First-principles data

* AgHg2BSe4 (space group I-4), +0.8% equibiaxial strain in (001): r2SCAN lowest zone-center optical phonon frequency (negative if imaginary) 13.81 1/cm
* CoNiGe4 (space group R-3m), at 5 GPa: MACE-MPA-0 (machine-learned potential) lowest zone-center optical phonon frequency (negative if imaginary) 71.84 1/cm
* CsRbTe2 (space group Pmc2_1), +1% equibiaxial strain in (001): HSE06 lowest zone-center optical phonon frequency (negative if imaginary) 26.37 1/cm
* Ag3VTe4 (space group P-43m): HSE06 lowest zone-center optical phonon frequency (negative if imaginary) 33.99 1/cm
* MgHgZnSe3 (space group P3m1), (11-20)-plane biaxial strain: -3%, cell clamped out of plane: r2SCAN lowest zone-center optical phonon frequency (negative if imaginary) 21.04 1/cm
* Rh2CdHg3 (space group Cmmm), +3% uniaxial strain along [010]: PET-OMat-S (machine-learned potential) lowest zone-center optical phonon frequency (negative if imaginary) 47.81 1/cm
* CuPt4 (space group I4/m), +0.8% biaxial strain in the (001) plane: PBEsol lowest zone-center optical phonon frequency (negative if imaginary) 101.2 1/cm
* Zr2ZnAl (space group P4/mmm): PBEsol lowest zone-center optical phonon frequency (negative if imaginary) 125.2 1/cm, phonon contribution to the basal-plane electrical resistivity at 300 K 26.42 μΩ-cm, phonon-induced electrical resistivity in the c direction at 300 K 71.65 μΩ-cm, total EPC strength λ 0.596, 300 K electron mean free path 4.008 nm
* YLu3Sb2Te2 (space group Cm): r2SCAN lowest zone-center optical phonon frequency (negative if imaginary) 63.14 1/cm
* CaIrP (space group P-6m2): PET-OMat-S (machine-learned potential) lowest zone-center optical phonon frequency (negative if imaginary) 131.8 1/cm
* Zr2BC (space group Amm2): HSE06 lowest zone-center optical phonon frequency (negative if imaginary) 206.7 1/cm
* BiIn3Te6 (space group R3m): r2SCAN+rVV10 lowest zone-center optical phonon frequency (negative if imaginary) -46.18 1/cm